DFT results

When an O atom (neighbours Zn at 2.02 Å (which has 3 O), Zn at 2.03 Å (4 O), In at 2.16 Å (6 O), In at 2.17 Å (6 O); 2.52 Å from the defect) at an O vacancy (charge 0; the missing O was bonded to 1 Ga and 2 Zn; nearest metals Ga at 1.5 Å, Zn at 1.5 Å, Zn at 2.2 Å, Ga at 3.2 Å and Ga at 3.6 Å) in non-crystalline InGaZnO4 is calculated with r2SCAN meta-GGA (remark: such values missed their lab check; a learned potential made the glass), the ¹⁷O C_Q is -2.79 MHz and the ηQ is 0.69.
When the band of the symmetric C-H stretch of CH3 bonded to N (2 modes per cell) at the reacting site after the step O-H* + O-Hf(NEtMe)3* → (O)2Hf(NEtMe)2* + HNEtMe (earlier: Hf(NEtMe)4 binds at O-H and loses NEtMe as HNEtMe) on amorphous SiO2 slab bearing 4.1 OH per square nanometer of surface (in-plane cell area of 1.5 nm²) is calculated with GGA-PBEsol (remark: not checked against measurements; one small patch, and a learned potential made the glass; the product may have lower forms), the IIR per cell (E ⊥ surface) is 6.4 km/mol.